According to r2SCAN+rVV10, NiSiZr2 in P21/m, monoclinic has a formation energy per atom of -0.74 eV/atom.

According to BEEF-vdW, L12 CrPt3 in Pm-3m, cubic (biaxially strained by -0.75% in the (001) plane) has a frequency of the lowest Γ-point optical mode (negative values denote imaginary frequencies) of 111.2 cm⁻¹.

At the SevenNet-0 (machine-learned potential) level, Co2Ru3Ta in P-6m2, hexagonal shows a V/N of 14.0 Å³ per atom.

According to SevenNet-l3i5 (machine-learned potential), As2Ga3N in P3m1, trigonal (3 GPa) has a V/N of 18.6 Å³ per atom.

According to DFT-r2SCAN, AlLuNb2O8 in Cm, monoclinic has an average bond length from Al to its 6 closest atoms of 1.978 Å and an average bond length from Lu to its 6 closest atoms of 2.157 Å.

At the PET-MAD-S 1.6 (machine-learned potential) level, Ca2Li3 in P-3m1, trigonal shows a V/N of 30.8 Å³ per atom.

According to DFT-r2SCAN, As2Ge2TiZr in P4mm, tetragonal (remark: without LO-TO splitting) has a highest Γ-point phonon frequency of 257 cm⁻¹.

At the rVV10 level, ScSb3STe5 in Pm shows a frequency of the lowest Γ-point optical mode (negative values denote imaginary frequencies) of 34.99 cm⁻¹.

According to DFT-HSE06, AgGeO4Sc in I-4, tetragonal has a calculated electronic band gap of 3.66 eV.

According to DFT-PBEsol, AgAl4 in I4/mmm, tetragonal has a ρ_calc of 4.425 g/cm3, a mean distance to the closest neighbouring atom of 2.815 Å, a lattice parameter a of 2.884 Å, a unit-cell parameter c of 19.48 Å and a mean Ag-site bond distance (CN = 12) of 2.835 Å.

At the PET-OMat-S (machine-learned potential) level, GeSnZr4 in Imma, orthorhombic shows a bulk elastic modulus of 105 GPa.

According to HSE12, CdSe (cadmium selenide) in P42/mnm, tetragonal (+2.4% shear deformation between [110] and [001]) has a calculated minimum direct band gap of 1.928 eV, a strain energy Es of 0.700 meV per atom and a shearing stress (τ) of 0.309 GPa. When unstrained CdSe (P63mc) is measured, the band gap is 1.7 eV (bulk).